Computed values

CH2-bridged OSG (SiCOH) with CH2 at 25% of the bridging sites (modeled as Si32C16O48H32), one H2O molecule, at one cell's bottleneck, in a ring of 7 Si and 7 O atoms, centred 2.32 Å from the nearest atom of the undisturbed glass, closest contact H to O 1.78 Å, at the transition state / r2SCAN+rVV10 (remark: the glass is a bond-switching model) / Bader charge of the molecule -0.02 e / longest bond length in the molecule 0.969 Å / largest displacement of an atom of the glass 0.37 Å / strain energy of the glass 0.29 eV